| crystal | case | functional | remark | result |
|---|---|---|---|---|
| pseudomorphic Al0.25Ga0.75N on GaN(0001) | Al atom (bonded to 3 N at 1.85 to 1.86 Å; 2.0 Å from the defect's centre; 3.5 Å into the Al0.25Ga0.75N from the interface at the N face (000-1) of GaN) at an N vacancy (charge +1; 4.1 Å into the Al0.25Ga0.75N from the interface at the N face (000-1) of GaN) in a stack | r2SCAN ΔSCF on HSE06 geometries | atoms' shifts narrowly missed their lab check; one small model of the interface; the alloy is an ordered stand-in; the frozen core made Al's shifts 12% off in test molecules | Al 2p binding energy minus its average over interior sites of the Al0.25Ga0.75N without the defect 0.71 eV |
| α-AlF3(01-12) with one added AlF3 unit | ligand transfer F* + TiCl4 → Cl* + TiFCl3, which hands Cl to the added Al atom (originally bonded to 5 F; already with 2 Cl in place of as many F), 1.92 nm² cell | transition-state theory on HSE06-D3(BJ)//r2SCAN+rVV10 | r2SCAN+rVV10 missed its lab check on barriers; a higher saddle may lie on the way; a lower path may exist; other bonds change too; the barrier may be largely the molecule's release from another site; the products lie above the transition state | log10 of the first-order rate constant in s⁻¹ for reaction of the adsorbed reactant at 150 °C 3.8; log10 of the first-order rate constant in s⁻¹ for reaction of the adsorbed reactant at 250 °C 5.6; log10 of the first-order rate constant in s⁻¹ for reaction of the adsorbed reactant at 350 °C 6.8 |
| m-hafnium(IV) oxide | lutetium on the hafnium site next to lutetium on the hafnium site, total magnetization (μB): 1 for q = -1, 0 for q = -2, metastable minimum for q = -2 | DFT-r2SCAN | one charge is never the lowest (negative U); the pair isn't bound at some charges; this method missed its lab check | (2−/−) defect level above the top of the valence band 0.35 eV; (2−/−) defect level below the bottom of the conduction band 4.24 eV |
| SiH3(NiPr2) on clean Ti(0001) | non-dissociative adsorption, θ = 0.84 nm⁻² | r2SCAN+rVV10 | the slab's magnetism is unchecked; the slab's magnetism is probably much exaggerated; at best metastable, as a reacted form is lower in r2SCAN+rVV10; some Bader basins are ill defined | sum of the net atomic Bader charges over the adsorbate -0.17 e |
| the reaction Mo(NH3)(PF3)2* → Mo(NH3)(PF3)* + PF3* on Mo/N-terminated β-Mo2N(001) | - | RPBE//rev-vdW-DF2 | the path may rise further; only an estimate, as no saddle converged; further bonds break past the saddle; the top lies below the separated reactants or products | activation energy (Ea) relative to the adsorbed reactant state 0.00 eV |
| aniline adsorbed on hydroxylated monoclinic ZrO2(001), with 7.5 bridging OH per nm² | non-dissociative adsorption, θ = 0.93 nm⁻² | r2SCAN+rVV10 | - | surface deformation energy 0.39 eV; ΔE_def of the adsorbate 0.02 eV; ΔE_int of the deformed adsorbate and slab -1.62 eV; ΔEc,nl on adsorption (nonlocal dispersion term) -0.40 eV |
| elementary step Al(CH3)2Cl* → Al(CH3)2* + Cl* on IrAl(110) (Al/Ir termination, PF3 precoverage 2.9 nm⁻²) | cell cross-section 1.02 nm^2 | optB88-vdW//rev-vdW-DF2 | the same calculation in rev-vdW-DF2 missed its lab check on clean surfaces' barriers; no saddle was found on the path; the clean surface's value is doubtful | change in peak energy of the proposed reaction pathway from the clean surface, both referenced to the gas phase 0.03 eV |
| substitutional Cl on the O site in amorphous In-Zn-O (In:Zn = 1:3) | O site, pre-defect bonds 1.92/2.15 Å to Zn and 2.17/2.43 Å to In, EF = EC, vs. ½Cl2 and ½O2 | DFT-HSE06 | a learned potential made the glass; not checked against measurements; one site in one model; includes a lasting rearrangement of the glass | ΔEf (charge +1) 1.32 eV |
| (CH3)3CNH2(ads) → CH3C(CH2)(CH3)NH2(ads) + H(ads) on Mo(110) at a Br precoverage of 5.3 nm⁻² | cell cross-section 1.12 nm^2 | RPBE//rev-vdW-DF2 | the layer rearranges into a higher form than its reference, and a lower one may exist | difference in gas-referenced transition-state energy between the covered and clean surfaces (covered − clean) 1.06 eV |
| InP (indium monophosphide) | niobium on the indium site, net spin moment: 0 μB for charge +2, 1 μB for charge +1 | DFT-r2SCAN | from an extrapolated curve; such barriers missed their lab check, and real ones can be far lower | classical activation energy for electron capture at charge +2, from the CC diagram 1.02 eV |
| amorphous InGaZnO4 (a-InGaZnO4) | Zn atom (neighbours O at 1.96, 2.00 and 2.03 Å; H at 1.57 Å; nearest metal Zn at 2.72 Å; 1.57 Å from the defect) at an O vacancy with one H 2.3 Å away (charge +1; as H on metal; the missing O was bonded to 1 In, 1 Ga and 2 Zn; the metals nearest to the vacant site are Ga at 2.0 Å, Zn at 2.2 Å, Zn at 2.4 Å, In at 3.0 Å and Ga at 3.1 Å) | DFT-r2SCAN | not checked against measurements; a learned potential made the glass; without the cell's charged background, about 0.2 eV higher per unit of positive charge; with the core hole its sign may differ | initial-state Zn 1s core-level shift (CLS) from the mean Zn binding energy in the defect-free film 0.47 eV; initial-state ΔBE(Zn 1s) vs. the same atom without the defect 0.02 eV |
| intragranular diffusion of Au in bulk Rh | - | DFT-PBEsol | the same calculation in r2SCAN missed its lab check | Arrhenius activation energy for diffusion, including any point-defect formation term 3.81 eV |
| single titanium adatom at an A-type step, with its square microfacet, on Ir(111) | - | transition-state theory on PBEsol with r2SCAN+rVV10's prefactor | the same calculation in r2SCAN+rVV10 missed its lab check on barriers | terrace site-to-site jump frequency per path at 25 °C 280000 s⁻¹; terrace site-to-site jump frequency per path at 100 °C 7.6e+06 s⁻¹; terrace site-to-site jump frequency per path at 250 °C 3.2e+08 s⁻¹; terrace site-to-site jump frequency per path at 400 °C 2.6e+09 s⁻¹ |
| bare Si(111), with adatoms and rest atoms (2×2) | one impact of a neutral 50 eV Ar atom, normal incidence, impact parameter 1.28 Å to Si (1.3 Å below the top) and 1.35 Å to another Si (1.8 Å below the top), slab at 0 K | r2SCAN+rVV10 on r2SCAN geometries | not checked against measurements; not converged with the k-mesh; one trajectory, not a mean | lasting energy change of the relaxed slab holding the Ar and whatever left it, at rest, relative to the untouched slab and the free projectile 12.93 eV |
| As-vacancy defect close to the Al2O3-on-GaAs(001) interface (GaAs termination: Ga) | 1.7 Å beneath interface 1 in GaAs, upper cation-terminated (001) GaAs–Al2O3 interface | HISS | one site in one model; a metastable level in HSE06; includes a wider rearrangement of the stack; the same calculation in HSE06 missed its lab check | Fermi level position above the GaAs VBM where the stable charge state changes between +3 and +2 0.50 eV; Fermi level position above the GaAs VBM where the stable charge state changes between +1 and 0 1.14 eV; Fermi level position above the GaAs VBM where the stable charge state changes between 0 and -1 1.24 eV |
| single Hf adatom on a WS2 monolayer | - | HSE06//r2SCAN+rVV10 | the same calculation in r2SCAN+rVV10 missed its lab check on barriers; the adatom is metastable, as it's lower once it enters or rearranges the surface; functionals disagree on its spin | adatom migration barrier for hopping in the most favourable direction 0.765 eV |
| hafnon (hafnium(IV) silicate) | phosphorus on the silicon site next to titanium on the hafnium site, charge 0, spin 1/2, about C2v symmetry, nucleus: P with 4 O at 1.52 to 1.56 Å, part of the defect, 3.22 Å from the atom with the most spin | r2SCAN on HSE06 geometries | the isotropic part lacks core polarization | isotropic ³¹P hyperfine coupling constant -0.52 MHz; b(³¹P) (A∥ = a + 2b) -1.10 MHz |
| MgZnO2(Pmc21):In_Mg 6.25%, 1.3×10²¹ cm⁻³ | ordered alloy, periodic dopants in charge state q = 0, undoped lattice parameters from r2SCAN, w/o SOC | HSE06 on r2SCAN geometries | this method missed its lab check | optical effective mass of the conduction electrons 0.509 m_e; unscreened Drude plasma energy 1.89 eV |
| protonolysis reaction RhCl3(g) + CH3SH(g) → Rh(CH3S)Cl2(g) + HCl(g) | - | ωB97X-D3(BJ) | - | interatomic distance R(Rh-S) of the newly created bond in the first product 2.12 angstrom; Rh-S Mayer BO (bond formed, product 1) 1.41; Hirshfeld charge q(Rh) in the first product 0.38 e; newly formed H–Cl bond distance in product 2 1.28 angstrom; Mayer bond order (MBO) of the newly formed H–Cl bond in the second product 0.99 |
| H-decorated O vacancy near the interface of amorphous HfO2 on amorphous InGaZnO4 | 2.0 Å into the a-InGaZnO4 from interface 2 | DFT-r2SCAN | one site in one model; a nearby site is lower; a lower state of another sort isn't counted; a lower structure may be missing; the passivant doesn't stay bonded at the defect; includes a wider rearrangement of the stack; its depth differs with its charge; not checked against measurements | ΔE of the passivation reaction with H2 molecules as reference, EF = midgap of a-InGaZnO4 (ΔE < 0 exothermic) -1.45 eV |
| corundum (aluminum(III) oxide) | calcium on the aluminum site next to chlorine on the oxygen site, charge +1, spin 1/2, about C1 symmetry, nucleus: Cl with 3 Al at 2.13 to 2.24 Å and 1 Ca at 2.51 Å, part of the defect, 6.03 Å from the atom with the most spin | DFT-HSE06 | the isotropic part lacks core polarization; in a test radical the isotropic part was over 25% off the all-electron value | ³⁵Cl isotropic hyperfine coupling constant 0.51 MHz; anisotropic HFCC b for ³⁵Cl (A∥ = a_iso + 2b) 0.53 MHz |
| a-In-Zn-O (cation ratio In:Zn = 1:2) | O atom (bonded to 2 In and 2 Zn; 3.76 Å from the defect) at an O vacancy (charge 0; the missing O was bonded to 5 Zn; nearest metals Zn at 1.7 Å, Zn at 1.8 Å, Zn at 2.0 Å, Zn at 2.1 Å and Zn at 2.5 Å) | DFT-r2SCAN | not checked against measurements; a learned potential made the glass; it may ionize in a larger cell; with the core hole its sign may differ | initial-state O 1s core-level shift (CLS) from the mean O binding energy in the defect-free film -0.34 eV; initial-state ΔBE(O 1s) vs. the same atom without the defect 0.00 eV |
| 4H-carborundum | phosphorus on the carbon site next to phosphorus on the silicon site, hk pair with h on the C sublattice and k on the Si sublattice, net magnetic moment 1 μB when the charge is +1 and 0 μB when it is 0 | DD-r2SCAN + one-dimensional multiphonon theory with HSE06 coupling | one charge is never the lowest (negative U); from an extrapolated curve; depends on where the coupling is taken; such values missed their lab check badly, and real capture can be far faster | hole trapping cross-section at 300 K, direct multiphonon mechanism, trap charge 0 before capture 7.9e-24 cm² |
| gaseous InMe(NH3) | name: ammine(methyl)indium | G0W0@ωB97X-D3(BJ)//ωB97X-D3(BJ) | not checked against measurements | BE of occupied level 8 (levels counted from the highest, degeneracies grouped) 23.1 eV; BE of occupied level 9 (levels counted from the highest, degeneracies grouped) 28.5 eV |
| hydroxylated wurtzite ZnO(0001), with 5.6 bridging OH per nm² | Cl atom (in Cl2Ga; bonded to Ga, and to Zn of the surface) of the adsorbed product of the step O-H* + GaCl3 → O-GaCl2* + HCl, coverage 0.92 per nm² | r2SCAN on r2SCAN+rVV10 geometries | the slab has an unscreened polarization field; the product may have lower forms | ground-state QTAIM charge of Cl -0.65 e; final-state partial charge on Cl from Bader analysis, including the charge of the core hole 0.04 e; increase in the adsorbate's Bader electron population with the core hole (an overestimate of the charge transfer) 0.25 |
| SiO2(101) (α-cristobalite, single SiOH: 4.9 nm⁻²) | Br atom (bonded to Ga; accepting an H bond from O; one of 3 alike) of intact adsorbed GaBr3, adsorbed at an areal density of 0.61/nm² | r2SCAN ΔSCF on r2SCAN+rVV10 geometries | its lab check passed, but had no case like this | binding energy Eb of the bromine 3d5/2 level with respect to the vacuum level of the surface without adsorbates (calibrated to one measured line) 75.19 eV |
| AlN (aluminium nitride) | beryllium on the aluminum site next to beryllium on the aluminum site, charge -1, Cs symmetry, local vibrational mode: the only one, in a phonon gap | HSE06 at r2SCAN's lattice | its lab check passed, but had no case like this | vibrational frequency in the harmonic approximation 594 1/cm |
| amorphous 2:3:1 indium-gallium-zinc oxide | Ga atom (bonded to 6 O; to 4 O without the defect; 2.60 Å from the defect) at interstitial H (charge -1; as a hydroxyl; nearest metals Zn at 2.3 Å, Zn at 2.4 Å, In at 2.6 Å, Ga at 2.6 Å and Ga at 2.7 Å) | DFT-r2SCAN | not checked against measurements; a learned potential made the glass; metals trap two of the electrons, and in HSE06 such forms are almost never as stable as charge +1; includes a lasting rearrangement of the glass; without the cell's charged background, about 0.2 eV higher per unit of positive charge; with the core hole its sign may differ | initial-state Ga 1s core-level shift (CLS) from the mean Ga binding energy in the defect-free film 0.07 eV; initial-state ΔBE(Ga 1s) vs. the same atom without the defect 0.06 eV |
| amorphous Ga-Zn oxide (Ga:Zn = 2:1) | O atom (bonded to 1 Ga and 2 Zn at 1.81 to 1.95 Å), defect-free, quenched sample 7 | DFT-r2SCAN | such values missed their lab check; a learned potential made the glass; the sign means little, as η is near 1 | C_Q(¹⁷O) -3.89 MHz; asymmetry parameter of the nuclear quadrupole interaction 0.93 |
| amorphous In-Ga oxide (In:Ga = 1:5) | O atom (bonded to 2 In and 2 Ga; 3.89 Å from the defect) at interstitial H (charge +1; as a hydroxyl; nearest metals Ga at 2.3 Å, Ga at 2.5 Å, In at 2.8 Å, Ga at 2.8 Å and In at 3.3 Å) | LAK on r2SCAN geometries | such values missed their lab check; a learned potential made the glass; includes a lasting rearrangement of the glass; the sign means little, as η is near 1 | C_Q(¹⁷O) 2.62 MHz |
| Zn2SnO4 (P4122) with Hf on 6.25% of the Zn sites (1.5×10²¹ cm⁻³) | periodic array of neutral dopants, site beside 6 O, at the undoped r2SCAN lattice, site symmetry 2, no spin-orbit coupling | HSE06 on r2SCAN geometries | not checked against measurements; another form is close in energy, and other methods may prefer it | host-core-aligned shift of the valence band maximum (VBM) with doping -0.102 eV; fraction of spectral weight preserved at the valence band edge 83 %; Hf character at the top of the valence band 0.2 %; ΔE_CBM (doped minus undoped, host cores aligned) -0.337 eV; unfolded spectral weight of the conduction band minimum 99 %; Hf character of the CBM 1.2 % |
| 4-atom Pt cluster on θ-TaN(0001) with a full layer of NH in the sites of the next N | adsorption only, no surface reaction | r2SCAN+rVV10 | this method missed its lab check; a lower flat form between the capping groups may have been missed; a larger cell may hold a lower, longer shape; rests on an intact structure that is metastable against reacting with the surface; the program warned about an electronic state; the slab's magnetism may be an artefact; an idealized termination | E(heaped or upright) − E(flat-lying) -1.34 eV |